First-principles data

[r²SCAN] AlTi₂C (P6₃/mmc, no. 194), bound N–vacancy pair, with the vacancy on the C site,, N in 6-fold Ti coordination: energy quantum of the softest of the three localised nitrogen vibrations with the host held fixed = 62 meV, ħω_2 of N in the frozen host (ω1 ≤ ω2 ≤ ω3) = 71 meV, highest N vibrational frequency ħω in the rigid-lattice approximation = 71 meV